C11H8IN3O2 (space group P-1) was studied in r²SCAN+rVV10 shifted to the HSE06 gap, where its refractive index at long wavelengths equals 1.82, its electronic permittivity equals 3.31, its refractive index at 589 nm equals 1.88, its birefringence at long wavelengths equals 0.521, its birefringence at 589 nm equals 0.584 and its Abbe number equals 19.
Within r²SCAN+rVV10 shifted to the HSE06 gap, Ba2ScGaSe5 (space group Cmc21) is found to have a refractive index at long wavelengths of 2.50, an electronic permittivity of 6.23, a refractive index at 589 nm of 2.75, a birefringence at long wavelengths of 0.081, a birefringence at 589 nm of 0.124 and an onset of direct absorption at 1 per μm of 2.18 eV.
LiLa4CuO8 (space group Cmmm) was studied in r²SCAN shifted to the HSE06 gap, where its refractive index at long wavelengths equals 2.15, its electronic permittivity equals 4.62, its refractive index at 589 nm equals 2.22, its birefringence at long wavelengths equals 0.095, its birefringence at 589 nm equals 0.133 and its Abbe number equals 19.
SmP5O14 (space group P21/c) was studied in r²SCAN shifted to the HSE06 gap, where its refractive index at long wavelengths equals 1.61, its electronic permittivity equals 2.59, its refractive index at 589 nm equals 1.62, its birefringence at long wavelengths equals 0.022, its birefringence at 589 nm equals 0.023 and its Abbe number equals 80.